DFT results

compound	space group	case	method	remark	result
4H-SiC	#186	P-for-Si substitution next to a Ga-for-Si substitution, 4H polytype, charge 0, on the Si site with 4 C at 1.89 to 1.90 Å and the Si site with 4 C at 1.88 to 1.89 Å	r2SCAN	such values missed their lab check	initial-state Si 2p ΔBE referenced to the defect-free host (1 atom, distance to defect center 4.1 Å, algebraic minimum over 2 nonequivalent sites at that distance) -0.22 eV; initial-state ΔEB(Si 2p) w.r.t. perfect crystal (avg. of 2 atoms at r = 4.1 Å from defect center, higher-valued of 2 site types at this r) 0.19 eV; Si 2p XPS binding energy shift from the pristine host (initial-state approximation, one atom 4.5 Å away from the defect center) -0.22 eV
Si	-	Ni interstitial next to an Al substitutional, charge -1	r2SCAN	such values missed their lab check; one k-point can split like atoms by about 0.3 eV; the frozen core may make Si's shifts 10 to 20% too large	Si 2p ΔBE (initial state, defective minus perfect crystal, 2-atom average at 3.6 Å from the defect center) -0.34 eV; Si 2p ΔBE (initial state, defective minus perfect crystal, 2-atom average at 3.9 Å from the defect center) -0.25 eV; Si 2p XPS binding energy shift from the pristine host (initial-state approximation, one atom 4.0 Å away from the defect center) -0.24 eV; Si 2p ΔBE (initial state, defective minus perfect crystal, 2-atom average at 4.4 Å from the defect center) -0.31 eV; Si 2p XPS binding energy shift from the pristine host (initial-state approximation, one atom 4.6 Å away from the defect center) -0.26 eV